Calculated properties

We ran r2SCAN meta-GGA on orthorhombic CaNb2O4 (space group #26) and found that its shear modulus is 77 GPa and its modulus of elasticity in tension is 200 GPa. We ran GGA-PBE on orthorhombic Tb3Pd4Ge4 (space group #71) and found that its shear modulus is 57.3 GPa and its modulus of elasticity in tension is 147 GPa.